Simulation summary

Formula  Space group  System  Functional  Remark  Result
monoclinic O2Zr  P21/c  pair made of a H interstitial defect and a H interstitial defect, charge -1, spin 1/2, about C1 symmetry, nucleus: Zr with 7 O at 2.06 to 2.28 Å, 3.32 Å from the atom with the most spin  HSE06 hybrid DFT  not checked against measurements; this charge is never the stable one  ⁹¹Zr quadrupole coupling constant C_Q -21.8 MHz; η_EFG 0.03
HfO4Zr  Pc  vacancy on the Zr sublattice, polar orthorhombic phase, Hf and Zr in alternate (001) planes, charge -3, spin 1/2, about C1 symmetry, nucleus: Zr with 7 O at 2.01 to 2.28 Å, 2.13 Å from the atom with the most spin  PBEsol on HSE06 geometries  this charge is never the stable one  ⁹¹Zr quadrupole coupling constant C_Q 29.9 MHz; integrated spin magnetization in the atom's Voronoi volume -0.011 electrons